Computed values

r2SCAN+rVV10 gives silver(001)/TiSi-terminated pentatitanium trisilicide (101̄1) a work of separation W_sep of 2.38 J m-2, an adhesion energy W_ad (capped at twice the metal's surface energy) of 2.38 J m-2, a contact angle θ of 33 degrees and a film–substrate separation of 1.45 Å. r2SCAN+rVV10 predicts that Pbam Y4C5(010) on P21/m ZrSe3(001) (remark: this method failed a lab check: work of separation) has a work of separation W_sep of 1.90 J m-2. r2SCAN+rVV10 predicts that Zr₅Si₃(101̄1) on a titanium monosilicide (001) substrate has a work of separation W_sep of 2.79 J m-2, a closest atomic contact across the interface of 2.48 Å and a contact potential difference of -0.64 eV. r2SCAN+rVV10 gives VFeSb(110) on a lead zirconate (001) substrate a work of separation W_sep of 1.67 J m-2, a closest atomic contact across the interface of 1.92 Å and an interface dipole (ID) of 1.61 eV. r2SCAN+rVV10 gives cerium(001)/hafnium nitride (110) a work of separation W_sep of 3.56 J m-2, an adhesion energy W_ad (capped at twice the metal's surface energy) of 2.92 J m-2, a contact angle θ of 0 degrees and a film–substrate separation of 2.33 Å. r2SCAN+rVV10 gives bismuth(0001) on a SrHg(110) substrate a work of separation W_sep of 0.91 J m-2, a closest atomic contact across the interface of 3.03 Å and a contact potential difference of 1.11 eV. r2SCAN+rVV10 predicts that copper diselenide (101) on a zirconium tritelluride (001) substrate has a work of separation W_sep of 0.32 J m-2, a closest atomic contact across the interface of 3.48 Å and a contact potential difference of 0.25 eV. r2SCAN+rVV10 predicts that nickel monoaluminide (110)/Ta-terminated ditantalum boride (001) has a work of separation W_sep of 3.88 J m-2, an adhesion energy W_ad (capped at twice the metal's surface energy) of 3.88 J m-2, a contact angle θ of 19 degrees and a film–substrate separation of 2.29 Å. r2SCAN+rVV10 gives dimolybdenum nitride (100) on a dihafnium sulfide (0001) substrate a work of separation W_sep of 4.77 J m-2, a closest atomic contact across the interface of 2.11 Å and a contact potential difference of -0.45 eV. r2SCAN+rVV10 gives Pd(001) on KTaO3(110) (cubic perovskite structure) (remark: this method failed a lab check: a work of adhesion's change between two substrates) a work of separation W_sep of 1.07 J m-2, an adhesion energy W_ad (capped at twice the metal's surface energy) of 1.07 J m-2 and a contact angle θ of 119 degrees. r2SCAN+rVV10 gives VIr₃(111) on a SrPd₂(111) substrate a work of separation W_sep of 2.96 J m-2, a closest atomic contact across the interface of 2.73 Å and a contact potential difference of 2.48 eV. r2SCAN+rVV10 predicts that tantalum diboride (101̄2) on a TaRu(101) substrate has a work of separation W_sep of 4.25 J m-2, a closest atomic contact across the interface of 2.12 Å and a contact potential difference of 0.34 eV. r2SCAN+rVV10 predicts that P-3m1 PtS2(0001) on F-43m GaN(110) has a work of separation W_sep of 0.56 J m-2, a closest atomic contact across the interface of 2.56 Å and an interface dipole (ID) of -0.25 eV. r2SCAN+rVV10 gives potassium arsenide (0001) on a boron carbide (010) substrate a work of separation W_sep of 0.91 J m-2, a closest atomic contact across the interface of 2.10 Å and an interface dipole (ID) of -3.32 eV. r2SCAN+rVV10 predicts that praseodymium oxyselenide (0001) on a rhombohedral molybdenum disulfide (0001) substrate has a work of separation W_sep of 0.43 J m-2, a closest atomic contact across the interface of 2.92 Å and an interface dipole (ID) of -0.28 eV. r2SCAN+rVV10 gives Pnma BaCO3(101) on Cmc21 Ge2ON2(110) a work of separation W_sep of 1.35 J m-2, a closest atomic contact across the interface of 1.86 Å and an interface dipole (ID) of -1.62 eV.